Calculated properties

## (2×2)-O/Ru(0001) (0.25 ML, hcp hollow), N atom (in C2H6N; bonded to 2 C, and to 2 Ru of the surface) of the adsorbed product of the step SiMe3(NMe2) → SiMe3* + NMe2*, adsorption density 0.99 nm⁻²
r²SCAN ΔSCF on r²SCAN+rVV10 geometries results
remark: not checked against measurements; the product may have lower forms
N 1s core-level shift vs. N bound to 2 C and Si in gas-phase DMATMS after adding the work function of the adsorbate-free surface: -0.14 eV
initial-state contribution to the N 1s core-level shift relative to N bonded to 2 C and Si in gas-phase SiMe3(NMe2), with the work function of the adsorbate-free surface added: 3.19 eV
final-state term of ΔE_B(N 1s) relative to N bonded to 2 C and Si in gaseous (CH3)3SiN(CH3)2 (adsorbate-free work function φ added to the surface E_B): -3.33 eV

## SiO2 on the Si3N4 substrate, N atom (bonded to 4 Si at 1.82 to 1.89 Å; 4.4 Å from the defect's centre; 1.7 Å into the amorphous Si3N4 from the interface) at an O vacancy (charge +2; 1.4 Å into the amorphous SiO2 from the interface) in a stack
PBEsol ΔSCF on HSE06 geometries results
remark: atoms' shifts narrowly missed their lab check; one small model of the interface
N 1s core-level shift (CLS) referenced to the same atom in the defect-free cell: 2.28 eV
N 1s chemical shift due to initial-state effects, relative to the same atom in the defect-free system: 2.44 eV
contribution of final-state screening to the nitrogen 1s XPS shift compared with the same atom without the defect: -0.16 eV

## SiO2 on polar GaN surfaces, N atom (bonded to 1 H at 1.01 Å and 3 Ga at 1.95 to 1.96 Å; bonded to the added H; 3.5 Å into the GaN from the interface at the N face (000-1) of GaN) at interstitial H (charge +1; 2.5 Å into the GaN from the interface at the N face (000-1) of GaN) in a stack
PBEsol ΔSCF on HSE06 geometries results
remark: atoms' shifts narrowly missed their lab check; one small model of the interface
N 1s BE shift (reference: mean line position inside defect-free GaN): 1.14 eV
initial-state contribution to the N 1s core-level shift relative to the mean line position inside defect-free GaN: 0.74 eV
final-state contribution to the N 1s binding-energy shift relative to the mean line inside defect-free GaN: 0.40 eV

## GaN, defect pair of As at the N position and H in an interstitial position, charge +1, atom: N with 1 H at 1.03 Å and 3 Ga at 1.97 to 1.98 Å, 1.0 Å from the defect
r²SCAN ΔSCF results
remark: such values missed their lab check
N 1s core-level shift (CLS) referenced to the ideal bulk crystal: 1.12 eV
initial-state contribution to the N 1s core-level shift relative to the perfect crystal: 0.94 eV
screening contribution to the N 1s binding-energy shift with respect to the pristine crystal: 0.18 eV

## bare (001) surface of C54-TiSi2, N atom (bonded to 3 C, and to Ti of the surface) of intact adsorbed NMe3, adsorption density 0.64 nm⁻²
PBEsol ΔSCF on r²SCAN+rVV10 geometries results
remark: not checked against measurements; the thin slab distorts; the surface is metastable, as it has a lower form
core-level N 1s binding-energy shift (relative to N bonded to 3 C in gaseous NMe3, after adding the adsorbate-free surface's work function): -0.25 eV

## bare (100)-oriented silicon surface with asymmetric dimers in a primitive (2×2) pattern, N atom (bonded to H and 2 C, and to Si of the surface) of intact adsorbed HNEtMe, adsorption density 0.85 nm⁻²
PBEsol ΔSCF on r²SCAN+rVV10 geometries results
remark: not checked against measurements
core-level N 1s binding-energy shift (relative to N bonded to H and 2 C in gaseous HNEtMe): 1.41 eV

## Si3N4 on polar GaN surfaces, N atom (bonded to 3 Si at 1.81 to 1.83 Å; 4.4 Å from the defect's centre; 2.0 Å into the amorphous Si3N4 from the interface at the N face (000-1) of GaN) at an N vacancy (charge +1; 5.5 Å into the amorphous Si3N4 from the interface at the Ga face (0001) of GaN) in a stack
HSE06 ΔSCF results
remark: atoms' shifts narrowly missed their lab check; one small model of the interface; includes this model's interface dipole
N 1s BE shift (reference: mean line position inside defect-free GaN): 1.06 eV

## SiO2(101) (α-cristobalite, single SiOH: 4.9 nm⁻²), N atom (in C9H23HfN3; bonded to 2 C and Hf; accepting an H bond from O; one of 2 alike) of the adsorbed product of the step O-Hf(NEtMe)3* + H → O-Hf(NEtMe)2(NMeCHMe)* + H2 (earlier: Hf(NEtMe)4 binds at O-H and loses NEtMe as HNEtMe), adsorption density 0.61 nm⁻²
HSE06 ΔSCF on r²SCAN+rVV10 geometries results
remark: not checked against measurements; the product may have lower forms
N 1s core-level shift relative to N bonded to 2 C and one Hf in gas-phase Hf(NEtMe)4: 0.31 eV

## AlN, defect pair of H in an interstitial position and H in an interstitial position, charge 0, atom: N with 4 Al at 1.87 to 1.92 Å, 2.1 Å from the defect
PBEsol ΔSCF on r²SCAN geometries results
remark: such values missed their lab check
N 1s core-level shift (CLS) referenced to the ideal bulk crystal: -0.10 eV

## monoclinic HfO2, defect pair of Si at the Hf position and N in an interstitial position, charge -1, on the O site with 4 Hf at 2.14 to 2.25 Å, atom: N with 1 O at 1.45 Å, 1 Si at 1.76 Å and 2 Hf at 2.22 to 2.57 Å, part of the defect
r²SCAN ΔSCF results
remark: such values missed their lab check
N 1s core-level binding energy shift relative to substitutional N on the O site in charge state -1: 2.66 eV
N 1s BE shift due to initial-state effects, relative to the N-on-O defect at q = -1: 2.27 eV
final-state screening term in ΔE_B(N 1s) relative to N_O(q = -1): 0.39 eV

## bare RuAl(110), N atom (in C4H12N2Si; bonded to 2 C and Si) of reacted SiH2(NMe2)2 (split into C4H12N2Si (on Al and Ru) and 2 × H (on Ru)), coverage 1.00 per nm²
PBEsol ΔSCF on r²SCAN+rVV10 geometries results
remark: not checked against measurements; other products may be lower
core-level N 1s binding-energy shift (relative to N bonded to 2 C and Si in gaseous SiH2(NMe2)2, after adding the adsorbate-free surface's work function): -1.00 eV

## bare NiAl(110), N atom (bonded to 3 C, and to Al of the surface) of intact adsorbed NMe3, coverage 1.08 per nm²
PBEsol ΔSCF on r²SCAN+rVV10 geometries results
remark: not checked against measurements; the hole is probably overscreened in this small cell
core-level N 1s binding-energy shift (relative to N bonded to 3 C in gaseous NMe3, after adding the adsorbate-free surface's work function): 0.46 eV